Simulation summary

formula  space group  theory  remark  result
Ho₂Co₃Ga₅  Ibam, No. 72  DFT (r2SCAN)  4f moments left out; the magnetic order is undecided  magnetic moment 0.0 μB/atom
magnesium metavanadate (MgV₂O₆)  C2/c, No. 15  r2SCAN+U  -  modulus of elasticity in shear 34 GPa; elastic modulus 85 GPa
Tc₂RuAl₂B₂  Cmmm, No. 65  DFT (r2SCAN)  -  modulus of elasticity in shear 143 GPa; elastic modulus 360 GPa
Ge3Te4  R-3m  DFT (r2SCAN)  -  ΔEf 0.0 eV atom⁻¹